a-InGaZnO4 (low density, 5.24 g/cc), O atom (of a hydroxyl; neighbours Ga at 2.02 Å (which has 5 O), In at 2.18 Å (5 O); H at 1.002 Å; 1.0 Å from the defect) at interstitial H (charge -1; as a hydroxyl; nearest metals Ga at 2.5 Å, In at 2.6 Å, In at 2.9 Å, Ga at 2.9 Å and In at 3.0 Å); r2SCAN meta-GGA (remark: not checked against measurements; a learned potential made the glass; metals trap two of the electrons, and in HSE06 such forms are almost never as stable as charge +1; includes a lasting rearrangement of the glass; without the cell's charged background, about 0.2 eV higher per unit of positive charge; with the core hole its sign may differ); initial-state O 1s core-level binding energy shift relative to the O average in the defect-free film 0.43 eV; defect-induced initial-state shift in the O 1s binding energy of the same atom -0.03 eV
clean W(110), surface W atom (bonded to 10 W, and to C of the adsorbate; level with the adsorbate-free surface's top heavy atom; one of 2 alike) beside reacted InMe3 (split into CH3In (on W) and 2 × CH3 (on W)), surface coverage 0.88 nm⁻²; r²SCAN on r²SCAN+rVV10 geometries (remark: other products may be lower); ground-state Bader charge of W 0.20 e; Bader charge on W in the core-hole state, including the charge of the hole -0.39 e
AlN(10-10) fully covered with Al-NH2 and N-H groups (one NH2 per top Al, one H per top N), Si atom (in ClH2Si; bonded to 2 H and Cl, and to 2 N of the surface) of the adsorbed product of the step N-H* + SiH2Cl2 → N-SiH2Cl* + HCl, surface coverage 1.08 nm⁻²; r²SCAN+rVV10 (remark: the product may have lower forms); distance from Si to its nearest bonded H neighbour 1.48 Å; longest Si–H bond length 1.49 Å; internuclear distance of the silicon-chlorine bond 2.42 Å; distance from Si to the nearest surface N atom 1.70 Å; maximum bond length r_max(Si–N_surf) 2.00 Å; height h above the top non-H atom of the adsorbate-free slab 0.9 Å
rutile SnO2 in P42/mnm, tetragonal, fluorine at an interstitial site (F_{i}); r²SCAN with HSE06 band edges (remark: a lower state may be missing; the guest may have taken a host atom's site; the host's gap may be too narrow; the carriers probably lie mostly on the host's atoms); (+/-) level relative to the valence band maximum 1.91 eV; (+/-) level's depth below the conduction band minimum 0.94 eV
MoP in P-6m2, hexagonal, unsupported (10-10) film with a thickness of 1.12 nm, made, 8 atomic layers thick, inequivalent surfaces, P-terminated top covered by an ordered hydrogen overlayer at 9.7 atoms nm⁻²; RPBE on rescaled r²SCAN geometries (remark: not checked against measurements); hydrogen adsorption energy ΔE_ads per adatom (referenced to ½ H2, negative if favorable, without zero-point correction) -0.19 eV
methylated amorphous SiO2 with 2.8 × 10¹⁴ Si-CH3/cm² and 1.4 × 10¹⁴ OH/cm² (SiOCH model), reaction BuSH → SBu* + H* (by S-H scission, opening one of the surface's Si-O bonds; BuSH = butanethiol), surface cell area 1.45 nm², p = 10 Pa; transition-state theory on r²SCAN+rVV10 (remark: this method missed its lab check on sticking probabilities; one patch of a glass that a learned potential made; the slab may have a lower form); Arrhenius Ea of the reaction from the adsorbed state at 250 °C 1.39 eV; log10 of the pre-exponential factor for the reaction from the adsorbed state in s⁻¹ at 250 °C 11.6; log10(k/s⁻¹) from the adsorbed state at 250 °C -1.7; log10 of the reverse rate constant in s⁻¹ at 250 °C 3.3; log₁₀ of the forward reaction rate per surface site (s⁻¹) at 250 °C, back reaction ignored -8.1
anatase TiO2, (101) film at +2% biaxial strain, space group C2/m, the ideal anatase cell's axes; r²SCAN+rVV10 (remark: this method missed its lab check; r2SCAN+rVV10 missed a lab check of how strain shifts anatase's soft mode); soft-mode frequency along the a axis 266 cm^-1; frequency of the b-polarised soft phonon 185 cm^-1; c-axis soft-mode frequency 328 cm^-1; soft-mode fraction of the ionic dielectric constant along a 0.78; Δε_soft/ε_ion along b 0.93; soft-mode dielectric strength normalised to the sum over all polar phonons (E ∥ c) 0.98
Pca2_1 HfO2 (011) slab in vacuum (8 cation layers), polar along c, each face carrying 1 × 2 F in place of 1 O per 37 Å²; r²SCAN+rVV10 (remark: not checked against measurements; it may have no barrier to the lower form; only metastable; the k-mesh can miss a band edge); ionization potential of the positively poled surface 7.15 eV; ionisation energy at the polarisation's negative face 8.46 eV; electron affinity (positive polarization face) 3.27 eV; electron affinity of the negative polar surface 4.59 eV; calculated Eg (counting any surface states) 3.88 eV
adsorbed BCl + adsorbed H → adsorbed HCl + adsorbed B over Rh(211); optB88-vdW//rev-vdW-DF2 (remark: the same calculation in rev-vdW-DF2 missed its lab check; freeing the products takes more than this barrier; probably too high; only an estimate, as no saddle converged; a reactant or product has no intact minimum); energy barrier measured from the isolated adsorbed reactants 1.20 eV
bare (0001) surface of α-Al2O3, reaction Al(acnac)2* + Hacnac(g) → Al(acnac)3* + H* (on O) (acnac = 4-iminopent-2-en-2-olate) at a top Al atom (originally bonded to 3 O), lateral cell area of 1.37 nm²; RPBE//r²SCAN+rVV10 (remark: not checked against measurements; a state may be metastable; crowded by its periodic images); reaction energy ΔE for taking up the ligand -0.73 eV
aqueous-phase Ge–H scission of GeH3-H by the OH⁻ ion, 1 M etchant, 3 more waters treated explicitly, associative channel; DLPNO-CCSD(T)/CBS//B3LYP-D4 plus ωB97M-V/SMD solvation (remark: this method missed its lab check; rough, as its top isn't a saddle; ωB97M-V's barriers for Ge and SiGe are far above those from measured etch rates); maximum Gibbs energy rise from the reactants or any minimum to a later transition state at 25 °C 128.8 kJ mol⁻¹; log10 of the per-bond transition state theory rate in s⁻¹ at 25 °C in 1 M etchant -9.8
Al in Fm-3m, free-standing 0.45 nm diameter [100] nanowire, 4 atoms per repeat; r2SCAN meta-GGA (remark: not checked against measurements; magnetic here, unlike the bulk, perhaps spuriously); energy per atom relative to the bulk crystal at 0 K 1.352 eV per atom; excess energy per unit nominal surface area at 0 K 1.54 J/m^2
splitting of adsorbed SiClF3 into adsorbed SiClF2 and one fluorine adatom on the silicon-terminated (10-11) plane of hexagonal MoSi2; rev-vdW-DF2; Si-F bond length in the transition state (breaking bond) 1.73 Å; abs(ν_imag) at the TS, rigid slab 105 cm^-1; net Bader charge on the adsorbate in the activated complex -0.40 e; ΔZPE‡ (forward) -0.04 eV
MoO3 adsorbed on Mo(110); optB88-vdW//rev-vdW-DF2 (remark: the same calculation in rev-vdW-DF2 missed its lab check; some starts fell apart, so it may be short-lived); surface binding energy of the adsorbate, Eb (negative if bound) -6.17 eV; formation energy E_f with respect to solid molybdenum and gaseous H2O and H2 -3.44 eV
Si, substitutional carbon atom neighboring chromium at an interstitial site (C_{Si}–Cr_{i}), charge 0, Cs symmetry, local vibrational mode: the 2nd highest of 2 found about its light atoms; PBEsol at r²SCAN's lattice (remark: further local modes may be missing); vibrational wavenumber in the harmonic approximation using a cell with 64 sites and a single k point 621 cm^-1
the reaction SiH3I* → SiH3* + I* on Cu(111); RPBE//rev-vdW-DF2 (remark: not checked against measurements); reaction energy for separately adsorbed reactants and products -0.96 eV